Computed values

Task: estimate the HSE result for the (N_B–Vac_B) defect complex in h-boron nitride [P63/mmc] (C_2v-symmetric defect with net charge +2, using the measured cell parameters) (remark: the defect's name may not fit its relaxed structure).
Answer: mean distance from N to 2 N neighbours for one of the defect's two N 1.370 Å and 2nd-shortest N-N bond length at the defect 1.304 Å